DFT results

| formula | space group | case | method | remark | result |
|---|---|---|---|---|---|
| Al6Re | Cmcm | Al vacancy | DFT-PBEsol | the same calculation in r2SCAN missed its lab check on diffusion in compounds | effective energy of formation of the defect at 300 °C, stoichiometric crystal 1.25 eV |
| gaseous Mo(N(CH3)2)3(CH3O) | - | - | ωB97M-V//ωB97X-D3(BJ) | - | multiplicity of the most stable spin state 1 |
| MoHO2I(a) → MoO2I(a) + H(a) on the Mo(110) facet | - | - | harmonic transition-state theory on rev-vdW-DF2 | this method missed its lab check on barriers; a bond is so stretched that an adsorbate may be little more than its pieces | log10 of the backward rate constant in site⁻¹ s⁻¹ at 300 °C and unit coverages 7.7 |
| a-InGaZnO4 obtained at a quenching rate of 270 K ps⁻¹ | - | O atom (neighbours Ga at 1.80 Å (which has 4 O), Zn at 1.94 Å (4 O), Zn at 1.96 Å (4 O); 2.43 Å from the defect) at interstitial H (charge 0; as H on metal; nearest metals Zn at 1.8 Å, Ga at 2.3 Å, Zn at 2.4 Å, Ga at 2.5 Å and Ga at 3.3 Å) | DFT (r2SCAN) | a learned potential made the glass; the structure isn't a minimum in HSE06; this form is never the stable one in HSE06 | local s spin magnetization inside the PAW sphere 0.004 electrons; α minus β p-electron population in the atom's PAW sphere 0.076 electrons |